orthorhombic CuGeO3 (Pmma)
functional: r2SCAN+U+rVV10
crystallographic density D_x: 5.26 g/cm³
signed distance to the hull of all other phases (positive above): 43 meV per atom
measured: density = 5.11 g/cm³

Ta2MoO8 (Cmm2)
functional: r2SCAN+rVV10
net magnetic moment μ: 0.0 μB per atom

(101̄7) La₄Ca₃Si₄S₅ surface (R3̄m)
functional: r2SCAN
E_surf: 0.9 J m⁻²

Ni₂MgO₃ (Immm)
functional: Boltzmann equation in r2SCAN+U
remark: without scattering by spins
lattice thermal conductivity anisotropy κ_max/κ_min at room temperature (r2SCAN+U, BTE): 1.17
r2SCAN+U BTE phonon thermal conductivity κ_ph in the direction of poorest heat conduction at room temperature: 32.53 W/m-K
r2SCAN+U direction-averaged lattice thermal conductivity κ_L at room temperature: 35.23 W/m-K

NbZr₅Tm₂ (Amm2)
functional: r2SCAN
formation enthalpy: 0.1 eV per atom

Ca(OH)Br (P63mc)
functional: r2SCAN+rVV10
calculated band gap: 5.2 eV

Cu2ZnBeTe4 (I-42m)
functional: r2SCAN+rVV10
shear elastic modulus: 17 GPa
modulus of elasticity: 47 GPa

KYHf3CN4 (R3m), (0001) surface
functional: r2SCAN
remark: may be polar
E_surf: 0.8 J m⁻²

Co₇Fe₅Si₄ (P4̄3m)
functional: r2SCAN
shear elastic modulus: 123 GPa
modulus of elasticity: 316 GPa

MnTa (Pm3̄m)
functional: PBEsol
atomic volume: 14 Å3/atom

ScHf3 (P63/mmc)
functional: r2SCAN
atomic volume: 23 Å3/atom

lithium hydride (Fm3̄m)
functional: HSE06
remark: or more
smallest HSE06 direct gap between the top two valence bands near the band edge: 3.00 eV

BiLiI₄ (P2/m)
functional: r2SCAN+D4
remark: without LO-TO splitting
top zone-centre optical mode: 218 cm⁻¹

SrCN2 (C2/m)
functional: r2SCANh
net magnetic moment μ: 0.0 μB per atom

AlAuZn₂Se₄ (I4̄2m)
functional: DD-RSH-CAM with spin-orbit coupling
calculated difference between the lowest direct and fundamental band gaps (E_dir − E_g) in DD-RSH-CAM: 0.00 eV

VIrK₂O₆ (Fm3̄m)
functional: r2SCAN
bulk modulus B: 191 GPa

NbTiCrO₆ (P312), wavelength: 193
functional: HSE06 with independent particles, at long wavelengths
static refractive index (HSE06, independent-particle approximation): 2.37
static birefringence Δn (HSE06, IPA): 0.031

BeZr₃B₅ (Amm2)
functional: r2SCAN
r2SCAN square-wire resistivity ρ (w = 8 nm, T = 300 K, any SOC correction included): 22.5 μΩ cm
Drude transport lifetime τ_tr at room temperature: 23.2 fs
phonon contribution to the resistivity at 77 K from Ziman's formula with the r2SCAN functional and any spin-orbit coupling (SOC) correction: 0.51 μΩ cm
plasma energy ħω_p (r2SCAN): 4.72 eV
phonon-limited TCR at room temperature (r2SCAN, including any SOC correction): 0.503 % per K
maximum-to-minimum directional resistivity ratio from r2SCAN with any spin-orbit coupling correction: 1.38

Se₈S (C2)
functional: HSE06
calculated smallest direct gap: 2.22 eV

Be₂ScB (Cmcm)
functional: r2SCAN
crystallographic density D_x: 2.83 g/cm³
signed distance to the hull of all other phases (positive above): 112 meV per atom
crystal binding energy relative to isolated atoms: 4.81 eV per atom
D(E_F): 0.34 per eV per atom

V₂Cu₅O₈ (P1̄), temperature: 300
functional: r2SCAN+U
four-phonon scattering fraction for heat-carrying modes at room temperature from the Boltzmann transport equation with r2SCAN+U: 24.5 %
phonon mean free path at 50% cumulative lattice thermal conductivity at room temperature (BTE, r2SCAN+U): 8.6 nm

PbNb₇Zr₂ (P4/mmm)
functional: r2SCAN
net magnetic moment μ: 0.0 μB per atom

ZrHfCa₂N₄ (I4̄m2)
functional: HSE06
calculated band gap: 1.0 eV

KLiC2 (Pnma)
functional: r2SCAN+rVV10
Raman scattering efficiency of the strongest peak in the 1800–2800 cm⁻¹ range: 252.3 10⁻⁹ per cm and steradian

Ga₂Se₅ (I4/m), temperature: 900, bands: hse06, carriers: holes, doping: 19
functional: AMSET without the carriers' screening of phonons (r2SCAN's bands fitted to HSE06's, with spin-orbit coupling)
p-type carrier mobility at 900 K computed with AMSET: 3 cm²/(V s)
μ_h (AMSET, 900 K, second-best axis): 4 cm²/(V s)
ratio of POP to total scattering rate for holes in the pristine crystal at T = 900 K: 94 %
1/τ_POP (holes, pure crystal, 900 K): 476.1 per ps
hole mobility at p = 10¹⁹ cm⁻³ and 900 K (AMSET): 3 cm²/(V s)
AMSET-predicted p-type electrical conductivity at a carrier density of 10¹⁹ cm⁻³ and T = 900 K: 5 S/cm

PbNb₄Zr₂ (I4/mmm)
functional: r2SCAN
formation enthalpy: -0.1 eV per atom

PbZnBaSb (I4/mmm)
functional: r2SCAN+rVV10
crystallographic density D_x: 7.13 g/cm³
signed distance to the hull of all other phases (positive above): 94 meV per atom
crystal binding energy relative to isolated atoms: 3.04 eV per atom
D(E_F): 0.33 per eV per atom

AlZn₂PTe₂ (Cmc2₁)
functional: r2SCAN
crystallographic density D_x: 4.79 g/cm³
signed distance to the hull of all other phases (positive above): 54 meV per atom
crystal binding energy relative to isolated atoms: 2.98 eV per atom

Li3Mn3Sn2 (C2/m)
functional: r2SCAN
net magnetic moment μ: 0.4 μB per atom

SnAlSbO₆ (P312)
functional: r2SCAN
net magnetic moment μ: 0.0 μB per atom

Al₂Ca₃SrGe₂O₁₂ (P4̄m2)
functional: r2SCAN+rVV10, from the Fermi surface
average Drude plasma frequency: 2.53 eV

(112̄2) Ti₃Al₂Si₂O₁₃ surface (P31m)
functional: r2SCAN
E_surf: 1.3 J m⁻²